DFT results

r²SCAN+rVV10 gives the reaction O-ZnEt* + N2O → O-Zn(OEt)* + N2 (oxidant's insertion; following O-H* + ZnEt2 → O-ZnEt* + C2H6; the grafted Zn is bonded to one O and one OH of the surface) on hydroxylated wurtzite ZnO(0001), with 5.6 bridging OH per nm² (1.08 nm² cell) (remark: the polar slab has an unscreened field) a length of the new Zn-O bond in the product of 1.82 Å and a length of the new C-O bond in the product of 1.40 Å.